With ωB97M-V without VV10//ωB97X-D3(BJ), we obtain for gaseous GeH2(OMe)2 (name: dimethoxygermane) (remark: not checked against measurements) an isotropic static electronic polarizability of 9.59 Å^3.
Calculations on cleavage through a sheet of interstitial N in the (10-10) plane of AlN in P63mc (wurtzite structure, 1.62 N per nm² or 1 per 4 primitive cells of the plane, neutral cell, cut between atomic planes 1.79 Å apart, with Al and N outermost on both sides) with r2SCAN yield a rigid-body separation energy E_sep at a crack opening of 0.25 Å of 0.583 J m-2, a rigid-body separation energy E_sep at a crack opening of 0.45 Å of 1.436 J m-2, a rigid-body separation energy E_sep at a crack opening of 0.65 Å of 2.316 J m-2, a rigid-body separation energy E_sep at a crack opening of 0.9 Å of 3.289 J m-2, a rigid-body separation energy E_sep at a crack opening of 1.4 Å of 4.637 J m-2 and a rigid-body separation energy E_sep at a crack opening of 2.2 Å of 5.570 J m-2.
With harmonic transition-state theory on rev-vdW-DF2, we obtain for MoO2Br* dissociation to MoO2* + Br* at the (321) surface of molybdenum (remark: this method missed its lab check on barriers) a log10 of the forward rate constant in s⁻¹ at 200 °C of 11.6, a log10 of the forward rate constant in s⁻¹ at 300 °C of 11.8, a log10 of the forward rate constant in s⁻¹ at 400 °C of 11.9 and a log10(k_rev/s⁻¹) at 300 °C, per site at unit coverages of 4.5.
With ωB97M-V/SMD//B3LYP-D4, we obtain for the second transition state (TS2) in the mechanism by which NH3 cleaves the Si–O bond of SiF3-OSi(OH)3 (a cluster representing SiO2) in water (3 further explicit waters, etchant at 1 mol/L, associative path; at this point: Si-O forms) a Si-O Wiberg bond order (bond to the leaving group) of 0.65, an IAO atomic charge at the Si centre of 2.00 e, an IAO charge q(O) of the leaving atom of -1.03 e and a WBI of the forming Si–O bond of 0.09.
With RPBE on rescaled r2SCAN geometries, we obtain for migration of the carbon interstitial in Ni2Si in Pnma (remark: not checked against measurements) an energy barrier to diffusion parallel to the (100) plane uncorrected for zero-point vibrations of 1.19 eV and an E_m in the (100) plane (incl. r2SCAN ZPE) of 1.14 eV.
Calculations on an O atom (bonded to 3 In and 1 Zn at 2.04 to 2.26 Å) in amorphous In-Ga-Zn oxide (In:Ga:Zn = 10:1:1) (defect-free, quenched sample 4) with LAK on r2SCAN geometries (remark: such values missed their lab check; a learned potential made the glass) yield a ¹⁷O quadrupolar coupling constant C_Q of 1.56 MHz.
With r2SCAN+rVV10, we obtain for one Kr atom in borophosphosilicate glass with three B and two P to 14 Si (modelled as Si28B6P4O75) (remark: not checked against measurements; the glass is a bond-switching model; in some cells counted from a lower form of the glass) a permeation energy barrier ΔE_perm (top of the easiest pathway through the glass, with the free gas as zero), median value for 5 cells of 1.53 eV, a ZPE-corrected permeation barrier (highest point on the lowest-barrier path through the glass, relative to the free gas, median of 5 cells) of 1.55 eV, a diffusion energy barrier ΔE_diff (top of the easiest pathway through the glass, with the lowest-energy site as zero), median value for 5 cells of 1.69 eV and a ZPE-corrected diffusion barrier (highest point on the lowest-barrier path through the glass, relative to the most stable site, median of 5 cells) of 1.69 eV.
Calculations on Ca-substituted polar orthorhombic Hf0.5Zr0.5O2 with Ca on 3.12% of cation sites and 1.56% of the O sites vacant to compensate it (clamped to the polar phase's (111) plane at -2% biaxial strain, in its own lowest orientation, one quasi-random Zr16Hf15CaO63 cell) with r2SCAN+rVV10 yield an ECN(O) of 3.4 and a mean bond distance of O to its bonded neighbours of 2.124 Å.
Calculations on the fcc Ir(111) / about 10 Å of melt-quenched W2C / fcc Ir(111) junction (the lowest in energy of 3 small samples, listed from the bottom up, close-packed rows parallel, the two leads aligned) with r2SCAN (remark: a learned potential made the glass) yield a Q_Bader/A of the lower Ir of -3.9 e/nm², an areal Bader charge density of the W2C of 8.1 e/nm² and a top Ir net Bader charge per unit interface area of -4.2 e/nm².
With r2SCAN with HSE06 band edges, we obtain for Zn_In in cubic In2O3 (on the 24d site with 6 O neighbours at a mean 2.19 Å) (remark: such peaks were too low in GaN; this method missed its lab check on levels) a peak emission energy E_em for electron capture at charge 0 (if radiative) of 0.81 eV.
Calculations on wurtzite Al0.67Sc0.33N with Be on 8.33% of the cation sites and O on 8.33% of the anion sites (stress-free, one quasi-random Al28Sc16Be4N44O4 cell) with r2SCAN+rVV10 yield an ECN(N) of 3.6, a mean bond distance of N to its bonded neighbours of 1.916 Å, an ECN(O) of 3.1 and a mean bond distance of O to its bonded neighbours of 1.903 Å.
Calculations on the gas-phase dissociative electron attachment e⁻ + SeMeCl → SeMe + Cl⁻ with r2SCAN-D4//ωB97X-D3(BJ) (remark: not checked against measurements) yield a thermodynamic energy threshold E_thr at 0 K of -0.93 eV.